Simulation summary

Formula, Symmetry, Case, Theory, Result
pyrite-type platinum pernitride, -, -, DFT (LDA), calculated E_g^dir 1.914 eV
lanthanum yttrium oxide (LaYO3), "R-3, No. 148", +0.75% (11-20) biaxial strain, rev-vdW-DF2, calculated E_g^dir 4.366 eV
C4Br6, "R-3m, No. 166", P = 4.5 GPa, HSE06+D3, calculated E_g^dir 3.638 eV; reciprocal of the direction-averaged inverse hole effective mass 0.989 m0
LiBa4Bi3O12, Im-3m, -, DD-r2SCANH, calculated E_g^dir 2.541 eV; median energy of optical transitions 9.243 eV